Computed values

| crystal | space group | case | method | remark | theoretical energy band gap [eV] | measured |
|---|---|---|---|---|---|---|
| CdInGaSe2Te2 | C2, #5 | at 4 GPa | HISS | - | 2.2 | - |
| AlNbO4 | P2/c, #13 | - | SCAN0 | - | 5.8 | - |
| LaAlF6 | Fm-3m, #225 | - | HSE | doubtful: two programs disagree under PBEsol | 9.3 | - |
| MgZnSe2 | P-4m2, #115 | at 4 GPa | WC | - | 1.9 | - |
| MgZn3STe3 | Pmm2, #25 | - | r²SCAN | - | 1.5 | - |
| LaCu2InO4 | P-3m1, #164 | - | r2SCAN+rVV10 | - | 0.7 | - |
| Cd3ZnSe2Te2 | Amm2, #38 | - | HSE | - | 1.4 | - |
| TaAu5 | C2/m | at 12 GPa | HISS+SOC | - | 0.0 | - |
| WMo2SSe5 | Cm | - | HSE | - | 1.4 | - |
| RuGa2 | Fddd, #70 | +2% biaxial (100) strain at constant perpendicular cell length | LDA | - | 0.0 | unstrained RuGa2 (Fddd): band gap = 0.42 eV (thermal gap) |
| NaBO2 | I-42d, #122 | - | rSCAN | - | 7.1 | - |
| MgSO4 | Pmn2_1, #31 | - | r2SCAN+rVV10 | - | 6.6 | - |